With DFT (PBEsol), we obtain for the aluminum vanadium selenide AlVSe₄ (#82) (+1.2% biaxial strain in the (001) plane) a calculated largest eigenvalue gap in the neighborhood of the Fermi level of 0.252 eV and a calculated E_gap (HOMO-LUMO) of 0.252 eV.
With rVV10, we obtain for the Ge_S× defect (next to 1 Ge and 2 Sn) in ordered Sn₀.₂₅Ge₀.₇₅S₀.₅Se₀.₅ (#6) (cell size N_atoms = 32) a calculated largest eigenvalue gap in the neighborhood of the Fermi level of 0.420 eV and a calculated E_gap (HOMO-LUMO) of 0.131 eV.
Calculations on ReNCl₄ (#79) with hybrid DFT (HSE06) (remark: doubtful) yield a calculated largest eigenvalue gap in the neighborhood of the Fermi level of 1.803 eV.
Calculations on the V_Ni× defect (next to 1 Hf, 4 Sn and 3 Zr) in ordered Hf₀.₅Zr₀.₅NiSn (#160) (cell size N_atoms = 24) with LAK yield a calculated largest eigenvalue gap in the neighborhood of the Fermi level of 0.237 eV and a calculated E_gap (HOMO-LUMO) of 0.209 eV.
With HSE06@PBE, we obtain for a neutral S vacancy in Ga4Se3S (P3m1) (32-atom cell) (remark: doubtful) a calculated largest eigenvalue gap in the neighborhood of the Fermi level of 0.714 eV.
In experiments on GaN (F-43m), the band gap is 3.3 eV (cubic). Calculations on zinc blende GaN with PBE0 yield a calculated largest eigenvalue gap in the neighborhood of the Fermi level of 3.722 eV and a calculated E_gap (HOMO-LUMO) of 3.722 eV.
With PBEsol0, we obtain for the copper indium aluminum oxide Cu₃In₂AlO₆ (#12) a calculated largest eigenvalue gap in the neighborhood of the Fermi level of 2.720 eV and a calculated E_gap (HOMO-LUMO) of 2.720 eV.
With mBJ, we obtain for the gallium aluminum arsenide Ga₂AlAs₃ (#6) a calculated largest eigenvalue gap in the neighborhood of the Fermi level of 1.534 eV and a calculated E_gap (HOMO-LUMO) of 1.534 eV.
Calculations on the Ga_Ge defect (site 1 of 3) in GeSi₂ (#8) (with 6.25% gallium) with DFT (PBEsol) yield a calculated largest eigenvalue gap in the neighborhood of the Fermi level of 0.377 eV and a calculated E_gap (HOMO-LUMO) of 0.000 eV.
Calculations on the yttrium aluminum oxide YAlO₃ (#74) with HSE06@PBE yield a calculated largest eigenvalue gap in the neighborhood of the Fermi level of 6.300 eV and a calculated E_gap (HOMO-LUMO) of 6.300 eV.
Calculations on ordered W₀.₅Mo₀.₅Se₁.₂₅Te₀.₇₅ (#156) with HSE06@PBE yield a calculated largest eigenvalue gap in the neighborhood of the Fermi level of 0.819 eV and a calculated E_gap (HOMO-LUMO) of 0.819 eV.
Calculations on ordered ScIn₀.₅Al₀.₅O₃ (#146) with TPSS yield a calculated largest eigenvalue gap in the neighborhood of the Fermi level of 3.961 eV and a calculated E_gap (HOMO-LUMO) of 3.961 eV.
Calculations on Ga₄Al₂PAs₅ (#156) with HSE06@PBE yield a calculated largest eigenvalue gap in the neighborhood of the Fermi level of 1.544 eV and a calculated E_gap (HOMO-LUMO) of 1.544 eV.
With DFT (PBE), we obtain for the Ga_Si defect (site 4 of 5) in ordered Ge₀.₅Si₂.₅N₄ (#6) (with 20% gallium) a calculated largest eigenvalue gap in the neighborhood of the Fermi level of 3.502 eV and a calculated E_gap (HOMO-LUMO) of 0.000 eV.
Calculations on the gallium aluminum phosphide Ga₅AlP₆ (#156) with hybrid DFT (HSE06) yield a calculated largest eigenvalue gap in the neighborhood of the Fermi level of 2.299 eV and a calculated E_gap (HOMO-LUMO) of 2.299 eV.
Calculations on K substituting for Ba in Ba2H3NO6 (P-62m) (1 in 4) with DFT (r2SCAN) yield a calculated largest eigenvalue gap in the neighborhood of the Fermi level of 3.230 eV and a calculated E_gap (HOMO-LUMO) of 0.000 eV.